First-principles data

## monoclinic Pb3Sn3Te2Se4 (Cm)
SG4 results
remark: doubtful: it includes the strain energy of another functional's geometry
enthalpy of mixing ΔH_mix from the P-3m1 end members PbSnTe2 and PbSnSe2: 15.72 meV/atom

## monoclinic Pb3Sn3TeSe5 (Cm)
DFT (r2SCAN) results
remark: doubtful: it includes the strain energy of another functional's geometry
enthalpy of mixing ΔH_mix from the P-3m1 end members PbSnTe2 and PbSnSe2: 4.680 meV/atom